Calculated properties

diamond cubic elemental silicon, aluminum–vacancy pair (V_Si–Al_Si), charge -1, spin 1, about D3d symmetry, nucleus: Si with 4 Si at 2.34 to 2.36 Å, 2.35 Å from the atom with the most spin, mean of 12 alike | r2SCAN on HSE06 geometries (remark: the ground state is unsure; the isotropic part lacks core polarization) | ²⁹Si isotropic hyperfine coupling constant -2.23 MHz | silicon-29 dipolar hyperfine coupling constant (A∥ − A_iso)/2 -1.23 MHz
4H-SiC (P63mc), vacancy of Si, 4H polytype, charge -1, spin 3/2, on the hexagonal site of Si, about C3v symmetry, nucleus: Si with 4 C at 1.89 Å, 4.66 Å from the atom with the most spin, mean of 3 alike | hybrid DFT (HSE06) (remark: the isotropic part lacks core polarization) | ²⁹Si isotropic hyperfine coupling constant -1.33 MHz | silicon-29 dipolar hyperfine coupling constant (A∥ − A_iso)/2 -0.28 MHz
beta-Si3N4 (P63/m), P on Si's site, charge -2, spin 1/2, about C1 symmetry, nucleus: Si with 4 N at 1.72 to 1.74 Å, 5.18 Å from the atom with the most spin | hybrid DFT (HSE06) (remark: this charge is never the stable one; the isotropic part lacks core polarization) | ²⁹Si isotropic hyperfine coupling constant -4.86 MHz | silicon-29 dipolar hyperfine coupling constant (A∥ − A_iso)/2 -0.31 MHz